Computed values

ωB97X-D3(BJ) run on transition state of the gas-phase silylation Ir(EtCp)(CO)2 + SiH4 → Ir(SiH3)(CO)2 + EtCpH, singlet path, step 2 of 2; EtCpH: 1-ethylcyclopentadiene finished: Ir-C bond length (bond that breaks during the reaction) = 2.11 Å, Mayer bond order for the iridium–carbon bond that undergoes cleavage in the reaction = 1.29, H-Si bond length (bond that breaks during the reaction) = 2.79 Å, Mayer bond order for the hydrogen–silicon bond that undergoes cleavage in the reaction = 0.03, separation of the iridium and silicon atoms between which the reaction forms a bond = 2.37 Å, Mayer bond order for the iridium–silicon bond established in the course of the reaction = 0.90